Simulation summary

PBE0-D3(BJ)//ωB97X-D3(BJ) predicts that the gas-phase ligand exchange Mo((CH3)3CN)2Cl2 + SiH3N(CH3)2 → Mo((CH3)3CN)2(N(CH3)2)Cl + SiH3Cl (remark: not checked against measurements) has an enthalpy of the singlet transition state relative to the separated reactants at 298 K of 9.8 kJ mol⁻¹. ωB97M-V//ωB97X-D3(BJ) predicts that the protonolysis reaction WBr5 + (CH3)3CNH2 → W((CH3)3CNH)Br4 + HBr in the gas phase (remark: this method missed its lab check on activation energies; strong spin-orbit coupling is left out) has an activation enthalpy ΔH‡ at 298 K for the doublet pathway from isolated reactants of 19.7 kJ mol⁻¹. r2SCAN-D4//ωB97X-D3(BJ) predicts that the gas-phase abstraction pathway from Al(C2H5)3 + CF3 to Al(CH3CH)(C2H5)2 + CHF3 (remark: the same calculation in ωB97M-V missed its lab check on activation energies) has an activation enthalpy ΔH‡ at 298 K for the doublet pathway from isolated reactants of -1.5 kJ mol⁻¹. r2SCAN-D4//ωB97X-D3(BJ) gives Sn(OH)3Cl + H2O → Sn(OH)4 + HCl (gas-phase protonolysis) (remark: the same calculation in ωB97M-V missed its lab check on activation energies; the saddle lies below the separated products) an enthalpy of the singlet transition state relative to the separated reactants at 298 K of 19.3 kJ mol⁻¹.